Computed values

rev-vdW-DF2 gives the band of the Si-O stretch of OH bonded to Si (mixed with the motion of the slab's own bonds; 5 modes per cell) at the reacting site after the step O-HfCl3* + Me2NNH2 → O-HfCl2(NHNMe2)* + HCl (earlier: HfCl4 binds at O-H and loses Cl as HCl) on (101) surface of α-cristobalite SiO2 with 4.9 Q³ silanols/nm² (in-plane cell area of 1.6 nm²) (remark: not checked against measurements; the product may have lower forms) a per-cell infrared absorption intensity for light polarized normal to the surface of 50 km/mol.
rev-vdW-DF2 predicts that the band of the bend of OH bonded to Al and In (the lower in wavenumber of 2 such; one mode per cell) at the reacting site after the step O-AlCl2* + H2O → O-AlCl(OH)* + HCl (earlier: AlCl3 monomer binds at O-H and loses Cl as HCl) on amorphous InGaZnO4 with 6.9 OH per nm² (1.2 nm² cell) (remark: not checked against measurements; one small patch, and a learned potential made the glass; the product may have lower forms) has a per-cell infrared absorption intensity for light polarized normal to the surface of 8.4 km/mol.
PBEsol gives the band of the rock of CH3 bonded to C (mixed with the rock of CH3 bonded to N; the higher in wavenumber of 2 such; 2 modes per cell) at the reacting site after the step N-H* + Hf(NEtMe)4 → N-Hf(NEtMe)3* + HNEtMe on AlN(10-10) passivated with one NH2 group on every outermost Al and one H atom on every outermost N (in-plane cell area of 0.9 nm²) (remark: not checked against measurements; the product may have lower forms) a per-cell infrared absorption intensity for light polarized normal to the surface of 3.3 km/mol.
r²SCAN+rVV10 gives the band of the antisymmetric Ru-C stretch of CH bonded to two C and two Ru (mixed with the antisymmetric Ru-C stretch of CH bonded to two C and Ru; one mode per cell) at the reacting site after the step RuCp2 → C10H9Ru* + H* (RuCp2 dissociates at a C-H bond of a ring) on pristine Ru(0001) (in-plane cell area of 1.0 nm²) (remark: not checked against measurements; the product may have lower forms) a per-cell infrared absorption intensity for light polarized normal to the surface of 0.7 km/mol.